crystal	method	centroid of the Fe-projected phonon DOS [cm-1]	centroid of the Se-projected phonon DOS [cm-1]
monoclinic Fe3Se4	r²SCAN+rVV10	138	142